Calculations on the (0001) surface plane of Fe-Al compound Fe3Al (space group P63/mmc) (thickness t = 10.3 Å) with BLYP yield a work function of 4.44 eV.
With r2SCAN, we obtain for the (100) surface plane of hafnium iridium silicide Hf2IrSi2 (space group P4/mbm) (thickness t = 9.3 Å) a work function of 3.99 eV.
Calculations on the (010) surface of Ta11W (space group Cmmm) (13.9 Å film) with PBEsol yield a work function of 4.83 eV.
Calculations on a (100) film of AlB2P2As (ca. 9 Å thick, in the ordered crystal's own setting) with r2SCAN yield a work function of 4.97 eV.
Calculations on the (101) surface of BaRuP (space group P4/nmm) (11.2 Å film) with r2SCAN yield a work function of 3.10 eV.
Calculations on the (11-20) surface of AgAl6 (space group R-3m) (7.2 Å film) with r2SCAN yield a work function of 4.08 eV.
With r2SCAN, we obtain for the (001) surface plane of Nb-Mo-Ru compound Nb3MoRu (space group Cmcm) (thickness t = 9.0 Å) a work function of 4.41 eV.
With r²SCAN+D3(BJ), we obtain for BeGeSb2(110) surface (space group I-42d) (thickness t = 6.2 Å) a work function of 4.90 eV.
With HSE06, we obtain for the (100) surface plane of Nb-Ru compound NbRu3 (space group I4/mmm) (thickness t = 7.7 Å) a work function of 4.30 eV.
Calculations on the (100) surface plane of Ag-Zn-In compound Ag2ZnIn (space group I4/mmm) (thickness t = 8.3 Å) with r²SCAN+SOC yield a work function of 4.31 eV.
With r2SCAN, we obtain for ordered Hf0.5Zr0.5B2(11-20) surface (space group P6/mmm) (thickness t = 7.9 Å) a work function of 4.15 eV.
Calculations on the (110) surface of Ba2Al (space group C2/m) (8.8 Å film) with PBEsol (remark: doubtful: a label or description may not fit the structure that was computed) yield a work function of 2.29 eV.
Calculations on a (001) film of Mg-Rh-Zn compound MgRhZn (slab thickness of about 14 Å, indexed in the ordered cell, Mg atoms nearest the surface replaced with Cd) with rev-vdW-DF2 yield a work function of 4.46 eV.
With PBEsol, we obtain for a sheet of WReSe3S (remark: doubtful) a work function of 4.08 eV.
With WC, we obtain for the (11-20) surface of Ag2AuIn (space group P3m1) (7.5 Å film) a work function of 4.22 eV.
With HSE06, we obtain for the (100) surface plane of Mg-Au-Cu compound MgAuCu2 (space group I4/mmm) (thickness t = 3.9 Å) a work function of 3.99 eV.